Calculated properties

Calculations on W on Al's site in α-Al2O3 [R-3c] (net spin 2 μB at charge -1 and 1 μB at charge -2) with DFT-HSE06 (remark: one charge is never the lowest (negative U); a lower state was found; such barriers missed their lab check, and real ones can be far lower) yield a classical barrier to electron trapping by the defect in charge state -1, from configuration-coordinate curves of 0.51 eV.
With DD-PBE0, we obtain for an O vacancy holding one H in amorphous In-Zn oxide (In:Zn = 5:1) (remark: a learned potential made the glass; not checked against measurements; some of its traps are shallow in r2SCAN, and may ionise in a larger cell; leaves out sites that trap nothing; at some sites another trap is over 1 eV lower) a SD of the (+1/-1) CTL over sites of 0.27 eV.
Calculations on the band of the C-H stretch of CH bonded to two C and O (one mode per cell) at the reacting site after the step O-HfCl3* + iPrOH → O-HfCl2(OiPr)* + HCl (earlier: HfCl4 binds at O-H and loses Cl as HCl) on α-cristobalite SiO2(101) with 4.9 single silanols per nm² (1.6 nm² cell) with r2SCAN+rVV10 (remark: the product may have lower forms) yield a mean bond distance of the stretching bonds of 1.098 Å and a k$_∥$ (Cartesian, interatomic, along the bond) of 28.4 eV/Å².
With rev-vdW-DF2, we obtain for an ordered monolayer of the carboxylic acid C12H25NO2 (R-COOH → RCOO* + ½ H2, R = 11-aminoundecyl) on bare Ag(111) surface (remark: this kind of calculation missed its lab check) a coverage Γ of lowest E per molecule (tested at 3.97, 4.63 and 5.56) of 5.56 molecules/nm².
With harmonic transition-state theory on RPBE//rev-vdW-DF2, we obtain for the Rh(cod)(Cp)* → Rh(cyclo-CCHCHCHCH)(cod)* + H* step on Rh(100) (cod: 1,5-cyclooctadiene) a log10 of the rate constant of the forward reaction in s⁻¹ at 200 °C of 4.9, a log10 of the rate constant of the forward reaction in s⁻¹ at 300 °C of 6.3, a log10 of the rate constant of the forward reaction in s⁻¹ at 400 °C of 7.2 and a base-10 logarithm of the reactive sticking coefficient at 300 °C of -8.9.
Calculations on Sr on Hf's site in HfO2 [Pca21] (net spin 1 μB at charge -1 and 0 μB at charge -2) with HISS (remark: one charge is never the lowest (negative U); from an extrapolated curve; such barriers missed their lab check, and real ones can be far lower) yield a classical hole-capture energy barrier from the crossing of the configuration-coordinate curves, initial charge -2 of 0.00 eV.
With RPBE on r2SCAN geometries, we obtain for Bi diffusing by the vacancy mechanism in TiB$_2$ [#191] (on the Ti sublattice, in a pair with one Ti vacancy) (remark: not checked against measurements; an upper bound; activation energies built on it missed their lab check) a barrier to migration parallel to the (001) plane of 5.39 eV, an upper-bound activation energy for migration in three dimensions of 8.30 eV and an E$_{saddle}$,max (solute hops) − E$_{min}$ (solute–vacancy pair) of 1.05 eV.
Calculations on an O atom (bonded to 2 In and 2 Zn at 2.03 to 2.15 Å) in In-Ga-Zn oxide (amorphous, 2:1:3 metal atomic ratio) (melt-quench model no. 5, without defects) with HSE06 on r2SCAN geometries (remark: such values missed their lab check; a learned potential made the glass) yield a ¹⁷O quadrupolar coupling constant C_Q of 2.36 MHz.
With transition-state theory on RPBE with PBEsol's prefactor, we obtain for a single Pt adatom on Ti(0001) with both in-plane lattice constants reduced by 1.5% (remark: not checked against measurements) an adatom hop rate per path along the easy diffusion direction at 25 °C of 2.2e+08 s⁻¹, an adatom hop rate per path along the easy diffusion direction at 100 °C of 1.4e+09 s⁻¹, an adatom hop rate per path along the easy diffusion direction at 250 °C of 1.1e+10 s⁻¹ and an adatom hop rate per path along the easy diffusion direction at 400 °C of 3.6e+10 s⁻¹.
Calculations on Ti on the Ni site at the (110) twin boundary in MnP-type NiSi (Γ = 1/0.68 atoms/nm²) with DFT-r2SCAN (remark: not checked against measurements; the fracture surfaces are metastable) yield a solute-induced change in the work of separation per solute atom in the Rice-Wang model, solute staying where cleavage leaves it (negative = embrittling) of -0.20 eV and a W$_{sep}$(segregated) − W$_{sep}$(clean), as-cleaved solute position of -0.05 J m-2.
Calculations on C on B's site next to a vacancy of B in h-BN [P63/mmc] (at the measured lattice, charge 0, spin 1, about Cs symmetry, nucleus: N with 2 B at 1.39 to 1.41 Å, 2.73 Å from the atom with the most spin) with r2SCAN on HSE06 geometries (remark: not fully relaxed; in a test radical the isotropic part was over 25% off the all-electron value) yield a ¹⁴N Fermi contact hyperfine constant of 58.5 MHz and a ¹⁴N dipolar HFCC A$_{dip}$ (A∥ = A$_{iso}$ + 2A_dip) of 18.2 MHz.
With r2SCAN+rVV10, we obtain for the reaction O-Hf(C5H5)(NMe2)2* + H2O → O-Hf(C5H5)(NMe2)(OH)* + HNMe2 (co-reactant's ligand exchange; following O-H* + HfCp(NMe2)3 → O-Hf(C5H5)(NMe2)2* + HNMe2; the grafted Hf is bonded to two O of the surface) on amorphous InGaZnO4 with 6.9 OH per nm² (1.16 nm² cell) (remark: this method missed its lab check on barriers; a higher saddle may lie on the way; a lower path may exist; one patch of a glass that a learned potential made; the saddle may be that of another motion) a barrier height referenced to the adsorbed state of 0.76 eV, an apparent activation energy (TS relative to the separated reactants) of -0.23 eV and a backward barrier from the adsorbed products of 1.09 eV.
With r2SCAN+rVV10, we obtain for a wurtzite-type Al$_{0.67}$Sc$_{0.33}$N(0001) capacitor with Ti-terminated TiN(111) electrodes at zero bias (8 cation planes thick, ordered alloy with zigzag chains of the rarer cation, rock-salt TiN strained to fit the film, abrupt single-domain model, with Sc in place of all the outermost cations at its top interface, polarized toward the top interface) (remark: not checked against measurements; the electrode is strained by up to 5.6%) a change in conduction band offset at the top electrode relative to the stoichiometric interface of -0.31 eV.
With DFT-r2SCAN, we obtain for In-site K in ordered In$_{0.25}$Al$_{0.75}$As [#215] (ordered alloy) a QTAIM charge of the K atom with the defect in the 0 charge state of 0.73 e and a QTAIM charge of the K atom with the defect in the -2 charge state of 0.71 e.
Calculations on Al(N(CH3)2) adsorbed on Al-terminated Ni2Al3(10-11) with rev-vdW-DF2 (remark: this method missed its lab check) yield a ΔE$_f$ [Al(s), CH$_4$(g), NH$_3$(g), H$_2$(g) reference] of 0.77 eV.
Calculations on a C atom (bonded to 2 H, N and C; one of 3 alike) of intact adsorbed NEt3 on clean W(110) surface (areal coverage of 0.88 per square nanometer) with RPBE ΔSCF on r2SCAN+rVV10 geometries (remark: not checked against measurements) yield a core-level C 1s binding-energy shift (relative to C bonded to 2 H, N and C in gaseous NEt3, after adding the adsorbate-free surface's work function) of -0.62 eV.
With DFT-r2SCAN, we obtain for Ni substituting for Ir at the Σ5 (310)[001] symmetric tilt grain boundary in CsCl-type IrAl (one solute atom per 0.85 nm²) (remark: not checked against measurements) a solute-induced change in the work of separation per solute atom in the Rice-Wang model, solute staying where cleavage leaves it (negative = embrittling) of -0.01 eV, a W$_{sep}$(segregated) − W$_{sep}$(clean), as-cleaved solute position of 0.00 J m-2 and an energy to transfer the solute from a substitutional site in bulk IrAl to the free-surface site where cleavage leaves it of -0.26 eV.
With HSE06 ΔSCF on r2SCAN+rVV10 geometries, we obtain for a surface Zn atom (bonded to 2 F and 2 O, and to O of the adsorbate; 1.0 Å below the adsorbate-free surface's top heavy atom) beside reacted hexafluoroacetylacetone (enol) (split into C5HF6O2 (on Zn) and H (on O)) on fluorinated wurtzite ZnO(10-10), with 11.9 F per nm² (coverage 0.75 per nm²) (remark: its lab check passed, but had no case like this; the surface is metastable, as it has a lower form; other products may be lower) a Zn 2p3/2 binding energy shift relative to the substrate peak of 0.39 eV.
With r2SCAN+rVV10, we obtain for a surface O atom (bonded to Si, and to Si of the adsorbate; accepting an H bond from N; level with the adsorbate-free surface's top heavy atom) beside intact adsorbed Si2Cl6 on β-Si$_3$N$_4$(0001) (6.0 OH/nm², 6.0 NH/nm²) (areal coverage of 0.67 per square nanometer) (remark: the surface is metastable, as it has a lower form; partly dissociated, with a bond stretched by over 18%; a bond of the surface opens) an internuclear distance of the oxygen-silicon bond of 1.64 Å, a d(O–Si_ads) of 1.65 Å and a length of the hydrogen bond accepted from nitrogen, measured between H and the acceptor of 1.93 Å.
Calculations on adsorbed SiHI$_2$ on the silicon-terminated (111) surface of CoSi$_2$ already bearing 6.3 CH$_2$CHCH$_2$ per square nanometer (lateral cell area: 1.12 nm²) with rev-vdW-DF2 (remark: this method missed its lab check on clean surfaces; the surface itself rearranges; only a state on top of the layer, and a chemisorbed one may have been missed; the search may have missed a lower arrangement of the layer) yield a ΔE$_f$ (vs. HI(g), SiH$_4$(g), H$_2$(g)) of -0.59 eV.
Calculations on a C atom (bonded to H, 2 C and Hf, and to 3 Ta of the surface) of intact adsorbed HfCp(NMe2)3 on clean Ta(110) surface (areal coverage of 0.81 per square nanometer) with PBEsol ΔSCF on r2SCAN+rVV10 geometries (remark: not checked against measurements; partly dissociated, with a bond stretched by over 18%) yield a core-level C 1s binding-energy shift (relative to C bonded to H, 2 C and Hf in gaseous HfCp(NMe2)3, after adding the adsorbate-free surface's work function) of 0.26 eV.
Calculations on the etch step (*Ge)(*GeH)2Ge(OH) + H2O(g) + H2O(g) → (*Ge)(*GeH)Ge(OH)2 + *GeH2 + H2O(g) (H2O breaking the Ge-Ge chain bond, with a second H2O as the proton's relay) on slab of Ge(110) whose top-layer atoms are each capped with one H (1.36 nm² slab model) with transition-state theory on rev-vdW-DF2//r2SCAN+rVV10 (remark: r2SCAN+rVV10 missed its lab check on barriers; a lower path may exist) yield a log base 10 of the per-second reaction rate constant of the adsorbed species at 25 °C of -23.7, a log base 10 of the per-second reaction rate constant of the adsorbed species at 250 °C of -8.8 and a log base 10 of the per-second reaction rate constant of the adsorbed species at 600 °C of -0.8.
Calculations on interstitial H in non-crystalline Sn-Zn oxide of metal ratio Sn:Zn = 1:1 (simulation cell of 155 atoms, sample ID 2) with DFT-r2SCAN (remark: a learned potential made the glass; the activation energy is too high, to judge by measurements on In-Ga-Zn oxides) yield an E$_m$ (long-range, from the deepest site), q = +1 of 1.14 eV.
Calculations on a Zn atom (neighbours O at 1.85, 1.93 and 2.28 Å; H at 1.64 Å; nearest metal Zn at 2.63 Å; 1.64 Å from the defect) at an O vacancy holding one H (charge -1; as H on metal; the missing O was bonded to 1 In, 1 Ga and 2 Zn; nearest metals Zn at 1.8 Å, Zn at 1.9 Å, Ga at 2.1 Å, In at 2.4 Å and In at 3.4 Å) in In-Ga-Zn oxide (amorphous, 2:3:1 metal atomic ratio) with HSE06 ΔSCF on r2SCAN geometries (remark: not checked against measurements; a learned potential made the glass; metals trap two of the electrons, and in HSE06 such forms are almost never as stable as charge +1; without the cell's charged background, about 0.2 eV higher per unit of positive charge) yield a Zn 2p XPS binding energy shift vs. the mean over Zn atoms in the defect-free film of 0.27 eV.
With optB88-vdW//rev-vdW-DF2, we obtain for SiCl adsorbed on Si-terminated NiSi2(111) precovered with 15.6 Si per nm² (1.15 nm² cell) (remark: the same calculation in rev-vdW-DF2 missed its lab check on clean surfaces; the surface itself rearranges) a ΔE$_f$ (vs. SiH$_4$(g), HCl(g), H$_2$(g)) of -0.76 eV and a change in adsorption energy relative to the clean surface (positive = weaker binding) of 0.09 eV.
Calculations on the aqueous cleavage of the Si-O bond of Si(CH3)(OH)2-OSiH3 (a cluster model of a low-k organosilicate) by HF2⁻ (no further explicit waters, etchant at 1 mol/L, associative path) with r2SCAN-D4/SMD//B3LYP-D4 (remark: this method missed its lab check; with so few waters the barrier may be far off) yield an effective activation Gibbs energy at 25 °C (maximum rise above the lowest preceding minimum, reactants included) of 49.2 kJ mol⁻¹ and a per-bond log10 TST rate (rate in s⁻¹) for 1 M etchant at T = 25 °C of 4.2.
With DFT-r2SCAN, we obtain for O-site C in rutile GeO$_2$ (net charge: -1, unpaired electrons: 1) an on-site force constant of C along the softest direction of 7.9 eV/Å², an intermediate principal value of the onsite force-constant tensor Φ$_{ii}$ of the carbon atom of 29.1 eV/Å² and an on-site force constant of C along the stiffest direction of 44.1 eV/Å².
Calculations on a Zn atom (bonded to 4 O at 1.96 to 2.00 Å) in In-Ga-Zn oxide (amorphous, 3:1:1 metal atomic ratio) (melt-quench model no. 8, without defects) with HSE06 on r2SCAN geometries (remark: such values missed their lab check; a learned potential made the glass) yield a QCC C_Q for Zn-67 of 13.4 MHz.
With binary-encounter-Bethe (BEB) theory on G0W0 levels//ωB97X-D3(BJ), we obtain for gaseous SiF2(OiPr) (name: difluoro(isopropoxo)silicon) (remark: this method missed its lab check) a σ$_{max}$ (total electron-impact ionization) of 14.6 Å².
With PBEsol on HSE06 geometries, we obtain for the complex formed by Si-site Be and C-site F in 4H-SiC (4H polytype, charge 0, spin 1/2, on the hexagonal site of Si and the quasi-cubic site of C, about C1 symmetry, nucleus: Si with 3 C at 1.85 to 1.86 Å, with the most spin) (remark: this charge is never the stable one; the isotropic part lacks core polarization) a Si-29 contact hyperfine constant of -230 MHz and a ²⁹Si dipolar hyperfine coupling T (A∥ = a$_{iso}$ + 2T) of -51.7 MHz.
Calculations on C on As's site next to Te on As's site in CuAu-I ordered InGaAs2 [P-4m2] (In and Ga in alternate (001) planes (the real alloy is mostly random), charge 0, Cs symmetry, local vibrational mode: the 3rd highest of 3) with DFT-r2SCAN yield a harmonic isotopic shift Δν relative to ¹²C on ¹³C labeling of the defect's C atom of -19.4 cm^-1.
Calculations on an O atom (bonded to 1 In and 3 Zn; 3.47 Å from the defect) at an O vacancy (charge +2; the missing O was bonded to 1 Ga and 3 Zn; nearest metals Zn at 2.3 Å, Zn at 2.5 Å, Zn at 2.6 Å, Ga at 2.8 Å and Zn at 3.2 Å) in In-Ga-Zn oxide (amorphous, 1:3:6 metal atomic ratio) with HSE06 on r2SCAN geometries (remark: such values missed their lab check; a learned potential made the glass; includes a lasting rearrangement of the glass) yield a ¹⁷O quadrupolar coupling constant C_Q of 2.56 MHz.